First-principles data

Zr5SnB8Bi (P3m1)
functional: r2SCAN+rVV10
formation energy: -0.88 eV per atom

rhombohedral intermetallic Li<sub>3</sub>PtAl (R3m, No. 160)
functional: r2SCAN
bulk modulus: 54 GPa

orthorhombic CuSbSe (Imm2, No. 44)
functional: r2SCAN
volume: 25.2 Å³ per atom

TbCoSi3 (I4mm)
functional: r2SCAN
shear modulus: 79 GPa
Young's modulus: 197 GPa

trigonal Li<sub>2</sub>CaO<sub>2</sub> (lithium calcium oxide) (P-3m1, No. 164)
functional: PBE0
volume: 10.4 Å³ per atom

tetragonal ordered Hf<sub>0.5</sub>Zr<sub>0.5</sub>O<sub>2</sub> (I4<sub>1</sub>/a, No. 88)
functional: r2SCAN
shear modulus: 66 GPa
Young's modulus: 178 GPa

cubic Na<sub>4</sub>CaCr<sub>3</sub>O<sub>12</sub> (sodium calcium chromium oxide) (Ia-3, No. 206)
functional: r2SCAN
magnetic moment: 0.00 μB per atom

Hf11Nb5N16 (I4mm), no spin
functional: r2SCAN
volume: 11.4 Å³ per atom

BaTa2O6 (Fm-3m)
functional: HSE06
calculated least direct gap: 3.45 eV
density: 7.84 g/cm³
energy above competing phases: 83 meV/atom
experiment: BaTa2O6 (hexagonal, P6/mmm): density 7.65 g/cm³ (experimental density); BaTa2O6 (tetragonal, P4/mbm): band gap 3.8 eV

trigonal Ba<sub>2</sub>NiIrO<sub>6</sub> (barium nickel iridium oxide) (P3m1, No. 156)
functional: r2SCAN+U
formation energy: -1.98 eV per atom

Ca2SnO4 (Pbam)
functional: a fit to the RPA's screening (on r2SCAN's bands)
inverse range of the screening: 1.43 Å⁻¹

orthorhombic Sr<sub>3</sub>PdO<sub>4</sub> (strontium palladium oxide) (Pmmm, No. 47)
functional: the study of doping limits (r2SCAN, against HSE06's band edges)
n-type doping limit below the conduction-band bottom: 0.06 eV

tetragonal intermetallic RhCuAl<sub>2</sub> (P4/mmm, No. 123)
functional: r2SCAN
formation energy: -0.70 eV per atom

triclinic ordered Na<sub>0.75</sub>Li<sub>0.25</sub>CO<sub>2</sub> (P-1, No. 2)
functional: r2SCAN+rVV10
shear modulus: 20 GPa
Young's modulus: 51 GPa

monoclinic Ti<sub>2</sub>WO<sub>7</sub> (titanium tungsten oxide) (C2/m, No. 12)
functional: r2SCAN
bulk modulus: 152 GPa

CsK3Si2As4 (Cm), (100) surface
functional: r2SCAN+rVV10
remark: from the mean of two faces 0.7 eV apart
semilocal electron affinity: 1.22 eV
semilocal ionisation energy: 2.48 eV